{"formula": "cubic AsGa", "case": "C_{i}, charge +1, spin 1/2, about C2v symmetry, nucleus: As with 4 Ga at 2.36 to 2.48 Å, 3.53 Å from the atom with the most spin, mean of 2 alike", "xc": "DD-PBE0 on HSE06 geometries", "C_Q(⁷⁵As) [MHz]": 39.5, "net unpaired spin inside the atomic Voronoi polyhedron [electrons]": 0.026}